YLu3Si4 (space group Cm)
functional: PET-MAD-S 1.6 (machine-learned potential)
shear modulus (Hill average): 63.80 GPa
Young's modulus (Hill average): 153.9 GPa
highest zone-centre vibration of the computed cell: 338.6 cm⁻¹
energy of mixing from YSi and LuSi in the Cmcm structure: 14.23 meV/atom
Poisson's ratio (Hill average): 0.206
longitudinal speed of sound in a polycrystal: 4.805 km/s

AlN (space group F-43m), Hf_Al center, 6.25% Hf
functional: r²SCAN
lattice constant a: 4.407 Å
mean distance from the doped site to its 4 nearest neighbours: 2.044 Å
change in volume per atom: 2.538 %

CuBC4N4 (space group P-43m), Re_Cu center, 1 in 4
functional: r2SCAN+rVV10
calculated widest gap near the Fermi level: 1.130 eV
calculated gap between filled and empty levels: 0.000 eV

KRhO2 (space group R-3m), Co substituting for Rh, 1 in 7
functional: DD-RSH-CAM
remark: doubtful: the step to a band edge, which was taken from another method's bands, may not hold here
calculated widest gap near the Fermi level: 4.468 eV
calculated gap between filled and empty levels: 4.468 eV

Co2Zn2Ga (space group P4/mbm), (100)-oriented surface, 11.8 Å film
functional: AM05
density of states within about 0.2 eV of the Fermi level: 0.646 states/eV per atom
spin polarisation near the Fermi level: -37.68 %
largest spin moment on one atom: 1.221 μB

RhZn, (110) surface slab, about 10 Å thick, with Ag for the outermost Rh
functional: HSE06
calculated band gap: 0.00 eV

Ca2In8Ga (space group Cmmm)
functional: HSE06
density of states within about 0.4 eV of the Fermi level: 0.403 states/eV per atom

Sr2PdIn2Sn4 (space group I4/mmm), (101)-oriented surface, 17.0 Å film
functional: PBEsol
work function: 3.83 eV

YPt2In (space group P21/m), (010)-oriented surface, 6.5 Å film
functional: PBEsol
remark: doubtful
density of states within about 0.2 eV of the Fermi level: 0.537 states/eV per atom

LiNi2Cu9 (space group P-3m1)
functional: HSE06
density of states within about 0.4 eV of the Fermi level: 0.256 states/eV per atom
shear modulus (Hill average): 45.74 GPa
Young's modulus (Hill average): 122.1 GPa
energy of mixing from LiCu3 and NiCu3 in the Pm-3m structure: -20.66 meV/atom
Poisson's ratio (Hill average): 0.334
longitudinal speed of sound in a polycrystal: 4.725 km/s

CaSc4Ni5 (space group P4/mmm), (101)-oriented surface, 12.4 Å film
functional: MACE-MPA-0 (machine-learned potential)
surface energy: 1.44 J/m²

K3BAs2 (space group C2/c), (110)-oriented surface, 12.6 Å film
functional: r2SCAN+D3(BJ)-ATM+SOC
ionization potential: 2.95 eV

trilayer nickelate La4Ni3O8, In_Ni center (site 2 of 2), 1 in 6
functional: HSE06
density of states within about 0.4 eV of the Fermi level: 0.035 states/eV per atom
spin polarisation near the Fermi level: -17.31 %
net spin moment of the cell: 4.566 μB
largest spin moment on one atom: 1.507 μB

Ti3Te2Se (space group C2/m)
functional: rev-vdW-DF2
remark: doubtful: it relaxed to a cell whose proportions differ from the given one's by over 8%
formation energy: -0.84 eV per atom

ScZnIn (space group P-62m)
functional: SevenNet-l3i5 (machine-learned potential)
elastic constant C44: 27.69 GPa
Poisson's ratio (Hill average): 0.388
longitudinal speed of sound in a polycrystal: 3.738 km/s
transverse speed of sound in a polycrystal: 1.597 km/s
elastic Debye temperature: 197.7 K

Be12Mo (space group I4/mmm), Va_Be (q = 0) center (12-fold site), 52-atom cell, Mo-rich
functional: MACE-MPA-0 (machine-learned potential)
formation energy: 1.43 eV

cubic Nb3Sn, Cu_Nb center, 1 in 24
functional: r²SCAN
density of states within about 0.4 eV of the Fermi level: 0.906 states/eV per atom

RhAu3Cu4 (space group C2/m), (100)-oriented surface, 6.0 Å film
functional: r²SCAN
surface energy: 1.57 J/m²

MgHg2Te3 (space group Imm2)
functional: HSE06
volume: 34.8 Å³ per atom

pyrite-type SiN2, (110)-oriented surface, 9.4 Å film
functional: BEEF-vdW
electron affinity: 5.08 eV

TaMoS2Se2 (space group Pmc21), Va_S (q = 0) center (next to 1 Mo and 2 Ta), 24-atom cell, from the pure elements
functional: rVV10
formation energy: 3.17 eV

Ir3Rh5 (space group P4/mmm), (110)-oriented surface, 5.7 Å film
functional: HSE06
calculated band gap: 0.00 eV

4Hb-TaSe2 (space group P63/mmc), Sc substituting for Ta (site 1 of 2), 1 in 16
functional: rVV10
remark: doubtful: the cells may differ in a second way, such as a distortion that only some of them made, so their differences needn't come from the stated change
substitution energy: -2.00 eV

YSc3Zn8 (space group P3m1), neutral Y-on-Zn antisite (site 4 of 4), 36-atom cell, from the pure elements
functional: PBEsol
formation energy: 1.43 eV